DFT results

NO(ads) on tetragonal WSi2(112), Si termination, 1.24 nm² cell by rev-vdW-DF2 → work function for an areal density of 0.8 adsorbates per nm² 4.78 eV, mean Bader charge per adsorbate at 0.8 per nm² -2.24 e
O adatom on Al/Co-terminated CoAl(110) by rev-vdW-DF2 → q_ads (Bader) -1.49 e, ΔΦ upon adsorption (1 adsorbate per 0.91 nm²) 0.08 eV, maximum harmonic vibrational wavenumber of the adsorbate 487 cm^-1
S in the Σ = 5 (210) symmetric tilt boundary of fcc Cu, tilt axis [001], substituting for Cu, 1.17 solute atoms per nm² by PBEsol + Landauer transport (remark: the same calculation in r2SCAN missed its lab check on pure metals' clean boundaries; may not be converged) → change in specific resistance relative to the clean grain boundary 0.175 fΩ m², specific resistance 0.314 fΩ m², mean reflection coefficient for electrons 26.7 %, areal Landauer conductance 0.8492 ×10¹⁵ S/m²
thermal ALD of Ru on Ru(0001) from Ru(acac)2(CO)2, then HCOOH, doses: 10 Pa for 2 s then 100 Pa for 10 s, with 5 s purges, acac: acetylacetonate by a mean-field microkinetic model on optB88-vdW//rev-vdW-DF2 (worse than guessing on published processes) (remark: this model missed its lab check; the model has no sink for the precursor's carbon, so any that stays limits growth; self-limited growth, with solid C favoured) → net areal density of Ru atoms added per cycle at 300 °C 1.0 atoms/nm²
gas-phase reaction Mo(C2H4)(CO)5 → Mo(CO)5 + C2H4 by a collision-limit estimate on r2SCAN-D4//PBE0-D3(BJ) (remark: not checked against measurements) → log₁₀ of the upper-bound high-pressure-limit rate coefficient in s⁻¹ at 200 °C 5.2, log₁₀ of the upper-bound high-pressure-limit rate coefficient in s⁻¹ at 300 °C 7.4, log₁₀ of the upper-bound high-pressure-limit rate coefficient in s⁻¹ at 400 °C 9.0
cubic diamond (C), O on a lattice site, charge +2 by r2SCAN → isotropic on-site force constant of O 16.9 eV/Å²
rhombohedral GeTe, Sn substitutional on Te, in the growth that favours it most, with chemical potentials relative to the elements of -0.55 eV for Sn and -0.08 eV for Te by r2SCAN+rVV10 with HSE06 band edges + a hydrogenic model with r2SCAN's band mass (remark: not checked against measurements) → formation energy at the VBM for charge state 0 2.02 eV, formation energy at the VBM for charge state -1 2.02 eV
gaseous Mn(OH)2⁺, cation of: dihydroxomanganese by ωB97M-V//ωB97X-D3(BJ) → ground-state spin multiplicity (2S + 1) 5
V_O containing one H in a-In2O3, charge +1, with H bonded to In at 1.91 Å, In at 2.06 Å, In at 2.36 Å, and 2.76 Å from the nearest O by r2SCAN (remark: a learned potential made the glass; this method's wavenumbers just missed their lab check) → highest hydrogen mode frequency, harmonic 1394 cm^-1, Bader charge on H -0.50 e
an interstitial O2 molecule in amorphous In-Ga-Zn oxide (In:Ga:Zn = 1:4:1), at a site beside a void where it rests at charge 0 as a triplet O2 molecule, with O bonded to no metal, and O bonded to no metal, Fermi level at the conduction band minimum, against O2 gas by HSE06 (relaxed in HSE06) (remark: a learned potential made the glass; not checked against measurements, and a related check on crystals missed; without dispersion; one site in one model) → formation energy at charge 0 1.27 eV, formation energy at charge -1 0.31 eV, formation energy at charge -2 -0.19 eV
glassy InGaZnO4, Ga atom (neighbours O at 1.85, 1.87, 1.89 and 1.95 Å; nearest metal Zn at 3.12 Å; 3.78 Å from the defect) at an O vacancy (charge +2; the missing O was bonded to 3 In and 1 Ga; nearest metals In at 2.2 Å, Ga at 2.2 Å, In at 2.4 Å, In at 2.9 Å and Zn at 3.5 Å) by r2SCAN (remark: such values missed their lab check; a learned potential made the glass) → ⁷¹Ga quadrupolar coupling constant C_Q 18.4 MHz, asymmetry parameter η of the electric field gradient tensor 0.49
Si-terminated C49-TiSi2(021) slab (cell edges a < c < b) with adsorbed CH3Cl by detailed balance with unit sticking on r2SCAN+rVV10//rev-vdW-DF2 (remark: the same calculation in rev-vdW-DF2 missed its lab check on binding energies) → common logarithm of the desorption rate coefficient k_des in s⁻¹ at 200 °C 11.7, common logarithm of the desorption rate coefficient k_des in s⁻¹ at 300 °C 12.0, common logarithm of the desorption rate coefficient k_des in s⁻¹ at 400 °C 12.2
interstitial H atom beneath the Rh(100) surface, 1.7 H atoms/nm², most stable site 2.15 to 4.3 Å deep by rev-vdW-DF2 → vertical offset of H above the highest atoms of the clean substrate -3.75 Å, nearest-neighbor H–Rh distance 1.93 Å, H Bader charge -0.06 e
β-Si3N4(0001) with 6.0 OH/nm² and 6.0 NH/nm², 3-hexyne adsorbed, 1.50 nm² cell by transition-state theory on rev-vdW-DF2//r2SCAN+rVV10 (remark: not checked against measurements; the slab has a lower form) → Arrhenius activation energy of molecular desorption at 250 °C 0.46 eV, log10 of the rate constant for non-dissociative desorption in s⁻¹ at 150 °C 11.4, log10 of the rate constant for non-dissociative desorption in s⁻¹ at 250 °C 12.5
Hf(OEt)4 adsorbed on hydroxylated α-Al2O3(0001), with 15.3 bridging OH per nm², coverage 0.73 per nm², intact by r2SCAN+rVV10 → adsorbate net charge from Bader analysis 0.01 e, ΔE_vac on adsorption -0.19 eV
gas-phase reaction MoI4 + SiH4 → MoHI3 + SiH3I by r2SCAN-D4//PBE0-D3(BJ) (remark: not checked against measurements; oxidative addition wasn't searched) → ΔH‡ (298 K), one step, relative to separated reactants 91.9 kJ/mol
tetragonal (P42/nmc) HfO2 with Si on 12.5% of the cation sites, with the dopants filling adjacent cation planes in turn, normal to the polar phase's c axis, stress-free, Hf28Si4O64 cell by r2SCAN (remark: the same calculation in r2SCAN+rVV10 missed its lab check; the tetragonal cell is distorted, and is tetragonal only on average) → orientationally averaged static dielectric constant, clamped cell 27.4, lowest principal static dielectric constant at constant strain 17.5, ε_2^S (static, ε_1^S ≤ ε_2^S ≤ ε_3^S, principal values) 32.3, maximum principal static dielectric constant, strain-clamped 32.4
breaking of the Si-Ge bond in a cluster model of SiGe, SiF3-GeH3, on reaction with HF in the aqueous phase, 3 further explicit waters, etchant at 1 mol/L, associative path by B3LYP-D4/C-PCM (remark: this method missed its lab check; a lower path may exist; ωB97M-V's barriers for Ge and SiGe are far above those from measured etch rates) → free energy difference at 25 °C between the two points that fix the ωB97M-V barrier (upper minus lower) 113.6 kJ/mol
Si dangling bond (backed by two Ge and one Si) with As in place of the Si near the interface of HfO2/SiO2 on Si0.75Ge0.25(001) strained to Si, 0.6 Å into the Si0.75Ge0.25 from interface 4, the lower (001) face of Si0.75Ge0.25 against SiO2 by HSE06 (remark: one site in one model; shallow levels aren't counted) → charge state with the lowest formation energy at every Fermi level in the Si0.75Ge0.25 gap 0.00 e
Hf0.5Zr0.5O2 in the tetragonal P42/nmc phase, clamped to the polar phase's (111) plane at +1% biaxial strain, in its own lowest orientation, one quasi-random Hf16Zr16O64 cell by r2SCAN (remark: the same calculation in r2SCAN+rVV10 missed its lab check; functionals disagree widely) → orientationally averaged static dielectric constant, clamped cell 125.5, out-of-plane static permittivity at fixed strain, fourfold axis about 55° from the film normal 49.9, lowest principal static dielectric constant at constant strain 17.3, ε_2^S (static, ε_1^S ≤ ε_2^S ≤ ε_3^S, principal values) 70.3, maximum principal static dielectric constant, strain-clamped 289.0
Hf(MeCp)2Me(OMe) adsorbed on dried amorphous SiO2, with strained, exposed Si and 1.4 free OH per nm², coverage 0.69 per nm², intact by HSE06-D3//r2SCAN+rVV10 (remark: the same calculation in r2SCAN+rVV10 missed its lab check; one small patch, and a learned potential made the glass; the surface is metastable, as it has a lower form) → adsorption energy (negative if bound) -2.24 eV
gas-phase reaction NH2Cl → NHCl + H by r2SCAN-D4//PBE0-D3(BJ) (remark: not checked against measurements) → bond dissociation enthalpy (BDE) at 298 K 360.7 kJ/mol
Ti(NH3)F2* → Ti(NH2)(HF)F* on N/Ti-terminated TiN(100) by r2SCAN+rVV10//rev-vdW-DF2 (remark: this method puts whole depositions too far uphill) → reaction energy for separately adsorbed reactants and products 1.43 eV
aqueous cleavage of the Si-O bond of Si(CH(CH3)2)(OH)2-OSiH3 (a cluster model of a low-k film or a silane's monolayer) by water (helped by H3PO4), 3 further explicit waters, etchant at 1 mol/L, associative path by r2SCAN-D4/SMD//B3LYP-D4 (remark: this method missed its lab check; the change with temperature is unreliable) → log10 of the reaction rate per bond in 1/s from the Eyring equation at 80 °C with 1 M etchant -2.6, log10 of the reaction rate per bond in 1/s from the Eyring equation at 160 °C with 1 M etchant -1.9
Si dangling bond with two Si and one O back bonds near the interface of Si(001) with a HfO2/SiO2 stack, 0.6 Å into the Si from interface 1, the upper (001) face of Si against SiO2, total charge 0, reaction: Si-F + H2O → Si-OH + HF by r2SCAN (remark: one path at one site in one model; not checked against measurements) → E_IS − [E(neutral passivated site) + E(H2O, gas)] 1.00 eV, transition-state energy E_TS referenced to the isolated neutral passivated dangling bond and H2O(g) 2.22 eV, energy of the reaction end point, taking the isolated charge-neutral passivated site plus H2O(g) as zero -0.54 eV
Al(CH2CHCH2)(CH3)2* on Al/Ir-terminated IrAl(110) by rev-vdW-DF2 (remark: some starts fell apart, so it may be short-lived) → minimum adsorbate–surface Al–Ir distance 2.48 Å, nearest-neighbor distance from adsorbate Al to surface Al 2.70 Å, minimum adsorbate–surface C–Ir distance 2.20 Å, longest Al-C bond length in the adsorbate 2.47 Å, d_max(C-C) within the adsorbate 1.51 Å
TaSi2 (space group P6422), (10-10) face, outer planes as cut: Ta2/Si/Si2/Ta at depths of 0.0/0.8/1.4/2.1 Å by rev-vdW-DF2 (remark: not checked against measurements) → E_vac − E_F 4.27 eV; vs measured: TaSi2 (P6222): work function = 4.71 eV (298 K)
gas-phase dissociation AlHPh → AlPh + H by B2GP-PLYP-D3(BJ)//ωB97X-D3(BJ) (remark: not checked against measurements) → bond strength (BDE, 0 K) 1.93 eV
CNH2* dissociation to CNH* + H* on the RhAl(110) surface exposing both Al and Rh by RPBE//rev-vdW-DF2 (remark: a much lower path may exist) → activation barrier relative to the adsorbed reactant 1.40 eV
wurtzite-type Al0.75Sc0.25N containing Hf at 12.5% of cation sites and charge-balancing cation vacancies at 4.17% of cation sites, stress-free, one quasi-random Al28Sc12Hf6N48 cell by HSE06 (remark: the same calculation in r2SCAN+rVV10 missed its lab check) → high-frequency dielectric constant perpendicular to the c axis 4.93, ε∞ (E ∥ c) 5.19
wurtzite Al0.67Sc0.33N with 6.25% Zn on the cation sublattice compensated by V_N on 2.08% of N sites, stress-free, one quasi-random Al29Sc16Zn3N47 cell by LDA → ε_11^S (static, ⊥ c) 10.08, ε_zz (static, z ∥ c) at constant strain 14.18
La,Nb co-doped antipolar orthorhombic Pbca ZrO2 with 6.25% La and 6.25% Nb on the cation sites, stress-free, one quasi-random Zr28La2Nb2O64 cell by r2SCAN+rVV10 → effective coordination number (ECN) of O 3.3, mean bond length at O sites 2.146 Å